## hydroxylated (101) face of α-cristobalite SiO2 with 4.9 OH nm⁻² present as single silanols, band of the bend of OH bonded to Si (mixed with the Si-O stretch of OH bonded to Si; motion of the slab's own bonds; 4 modes per cell) at the reacting site after the step O-SiMe3* + SiCl4 → O-SiCl3* + SiMe3Cl (earlier: SiMe3(NMe2) binds at O-H and loses NMe2 as HNMe2), 1.6 nm² cell
rev-vdW-DF2 results
remark: not checked against measurements; the product may have lower forms
out-of-plane IR intensity per cell: 320 km/mol